Simulation summary

Compound, Space group, Theory, net spin moment [μ_B/atom]
orthorhombic Rh8B, Cmcm, DFT (r2SCAN), 0.00
tetragonal IrAu3Be2, P4/mmm, DFT (r2SCAN), 0.00
antifluorite K2O, -, hybrid DFT (HSE06), 0.00
orthorhombic ZnBe2O3, Cmc21, r2SCANh, 0.00